[r²SCAN+rVV10 with HSE06 band edges] orthorhombic ZnSiN2(010) on top of cubic BAs(110): valence band offset ΔEv (positive if lower in the substrate) = -2.31 eV, conduction band offset ΔEc (positive if lower in the substrate) = 0.814 eV
[r²SCAN+rVV10 with HSE06 band edges] Sn(100) on CaO(001) (rock salt structure): electron barrier height = 2.53 eV
[r²SCAN+rVV10 with HSE06 band edges] monoclinic Nb2O5(100) on top of trigonal MgI2(0001): valence band offset ΔEv (positive if lower in the substrate) = -1.88 eV, conduction band offset ΔEc (positive if lower in the substrate) = -1.92 eV
[r²SCAN+rVV10 with HSE06 band edges] rhombohedral Sb2Te3(0001) on top of orthorhombic Ta3N5(001): valence band offset ΔEv (positive if lower in the substrate) = 0.284 eV, conduction band offset ΔEc (positive if lower in the substrate) = -1.74 eV
[r²SCAN+rVV10] orthorhombic Ca2Ge(100)/cubic KBr(100) stack: ideal work of separation (W_sep) = 0.635 J m-2, minimum distance across the interface d_min = 2.83 Å, interface dipole = 0.314 eV
[r²SCAN+rVV10 with HSE06 band edges] cubic Si(111) on top of cubic CdF2(111): valence band offset ΔEv (positive if lower in the substrate) = 4.63 eV, conduction band offset ΔEc (positive if lower in the substrate) = 0.520 eV [experiment: the interface of Si with CdF2: conduction band offset = 0.6 eV (Si's edge is the higher, film, across a thin CaF2 layer on Si(111), XPS)]
[r²SCAN with HSE06 band edges] LaPt on amorphous SiO2 (remark: a learned potential made the glass; doubtful): hole barrier height = 6.21 eV
[r²SCAN+rVV10 with HSE06 band edges] TiS2/ML WSi2N4 (remark: this method failed a lab check: a barrier's change between two contacts, against spectra): electron barrier height = 2.35 eV, hole barrier height = 0.347 eV
[r²SCAN+rVV10] SnSe(010) (Cmcm)/tetragonal SnO2(100) stack: ideal work of separation (W_sep) = 0.384 J m-2, minimum distance across the interface d_min = 2.53 Å, interface dipole = -1.31 eV
[r²SCAN+rVV10 with HSE06 band edges] Cmce LaOS(110) on P42/nmc HfO2(101): valence band offset ΔEv (positive if lower in the substrate) = 3.78 eV, conduction band offset ΔEc (positive if lower in the substrate) = -0.0114 eV
[r²SCAN+rVV10] C49 ZrSi2(021)/orthorhombic Sc2S3(001) stack, fit 2 (remark: this method failed a lab check: work of separation): ideal work of separation (W_sep) = 0.685 J m-2
[r²SCAN+rVV10] MoTe2/WTe2 vdW heterojunction: interlayer binding energy = 17.1 meV Å⁻², interface spacing = 3.90 Å, interface dipole = 0.0470 eV